When Sc2Pt3In (space group P-3m1) is calculated with r2SCAN (remark: metallic, and in good metals electrons carry most of the heat), the bulk over shear modulus is 4.43, the longitudinal sound speed is 3.99 km/s, the transverse sound speed is 1.66 km/s, the mean sound speed is 1.88 km/s, the Debye temperature is 215 K and the minimum lattice thermal conductivity is 0.60 W/(m K). When La₄CoRh (space group C2/m) is calculated with r2SCAN (remark: metallic, and in good metals electrons carry most of the heat), the bulk over shear modulus is 2.49, the longitudinal sound speed is 2.46 km/s, the transverse sound speed is 1.26 km/s, the mean sound speed is 1.41 km/s, the Debye temperature is 134 K and the minimum lattice thermal conductivity is 0.28 W/(m K). We ran r2SCAN on LaYO₂(O₂) (space group Cm) and found that its bulk over shear modulus is 2.46, its longitudinal sound speed is 6.17 km/s, its transverse sound speed is 3.17 km/s, its mean sound speed is 3.55 km/s, its Debye temperature is 437 K and its minimum lattice thermal conductivity is 1.2 W/(m K). We ran r2SCAN+rVV10 on smirnite (Bi₂O₂(TeO₃)) and found that its bulk over shear modulus is 1.77, its longitudinal sound speed is 3.46 km/s, its transverse sound speed is 1.96 km/s, its mean sound speed is 2.18 km/s, its Debye temperature is 256 K and its minimum lattice thermal conductivity is 0.64 W/(m K). When HfZr₃As₄ (space group P3m1) is calculated with r2SCAN (remark: metallic, and in good metals electrons carry most of the heat), the bulk over shear modulus is 1.80, the longitudinal sound speed is 5.39 km/s, the transverse sound speed is 3.04 km/s, the mean sound speed is 3.38 km/s, the Debye temperature is 369 K and the minimum lattice thermal conductivity is 0.86 W/(m K). When Y2Co2Zn3 (space group C2/m) is calculated with r2SCAN (remark: metallic, and in good metals electrons carry most of the heat), the bulk over shear modulus is 2.24, the longitudinal sound speed is 4.61 km/s, the transverse sound speed is 2.44 km/s, the mean sound speed is 2.73 km/s, the Debye temperature is 313 K and the minimum lattice thermal conductivity is 0.78 W/(m K). We ran r2SCAN on FePd₆Bi (space group P4/mmm) (remark: metallic, and in good metals electrons carry most of the heat) and found that its bulk over shear modulus is 3.14, its longitudinal sound speed is 4.38 km/s, its transverse sound speed is 2.07 km/s, its mean sound speed is 2.33 km/s, its Debye temperature is 277 K and its minimum lattice thermal conductivity is 0.75 W/(m K). We ran r2SCAN+U on CsCrP₂O₇ (space group P2₁/c) and found that its bulk over shear modulus is 1.39, its longitudinal sound speed is 5.88 km/s, its transverse sound speed is 3.57 km/s, its mean sound speed is 3.94 km/s, its Debye temperature is 487 K and its minimum lattice thermal conductivity is 1.2 W/(m K). We ran r2SCAN on Ca₂PdPt₃Ge₄ (space group P-4m2) (remark: metallic, and in good metals electrons carry most of the heat) and found that its bulk over shear modulus is 4.34, its longitudinal sound speed is 4.02 km/s, its transverse sound speed is 1.69 km/s, its mean sound speed is 1.91 km/s, its Debye temperature is 214 K and its minimum lattice thermal conductivity is 0.58 W/(m K). We ran r2SCAN on Sc12Co6Si (space group Im-3) (remark: metallic, and in good metals electrons carry most of the heat) and found that its bulk over shear modulus is 1.89, its longitudinal sound speed is 5.63 km/s, its transverse sound speed is 3.14 km/s, its mean sound speed is 3.49 km/s, its Debye temperature is 393 K and its minimum lattice thermal conductivity is 0.95 W/(m K). When Sc₂Cu₂Zn₁₅ (space group R-3m) is calculated with r2SCAN (remark: metallic, and in good metals electrons carry most of the heat), the bulk over shear modulus is 2.00, the longitudinal sound speed is 4.88 km/s, the transverse sound speed is 2.67 km/s, the mean sound speed is 2.98 km/s, the Debye temperature is 363 K and the minimum lattice thermal conductivity is 0.95 W/(m K). We ran r2SCAN on Mn₃Sc₃S₈ (space group C2/m) and found that its bulk over shear modulus is 2.66, its longitudinal sound speed is 5.95 km/s, its transverse sound speed is 2.98 km/s, its mean sound speed is 3.34 km/s, its Debye temperature is 362 K and its minimum lattice thermal conductivity is 0.88 W/(m K). When Rb₂H₇P₃O₉ (space group P-1) is calculated with r2SCAN, the bulk over shear modulus is 2.47, the longitudinal sound speed is 3.17 km/s, the transverse sound speed is 1.63 km/s, the mean sound speed is 1.82 km/s, the Debye temperature is 227 K and the minimum lattice thermal conductivity is 0.63 W/(m K). When MnInCr4S8 (space group F-43m) is calculated with r2SCAN (remark: metallic, and in good metals electrons carry most of the heat), the bulk over shear modulus is 2.44, the longitudinal sound speed is 5.70 km/s, the transverse sound speed is 2.94 km/s, the mean sound speed is 3.29 km/s, the Debye temperature is 367 K and the minimum lattice thermal conductivity is 0.90 W/(m K). When TiIr₂Pd (space group P4/mmm) is calculated with r2SCAN (remark: metallic, and in good metals electrons carry most of the heat), the bulk over shear modulus is 1.74, the longitudinal sound speed is 5.62 km/s, the transverse sound speed is 3.21 km/s, the mean sound speed is 3.56 km/s, the Debye temperature is 437 K and the minimum lattice thermal conductivity is 1.1 W/(m K). When Ca₂MgRh₄P₃ (space group P-4m2) is calculated with r2SCAN (remark: metallic, and in good metals electrons carry most of the heat), the bulk over shear modulus is 2.44, the longitudinal sound speed is 5.83 km/s, the transverse sound speed is 3.00 km/s, the mean sound speed is 3.36 km/s, the Debye temperature is 394 K and the minimum lattice thermal conductivity is 1.0 W/(m K).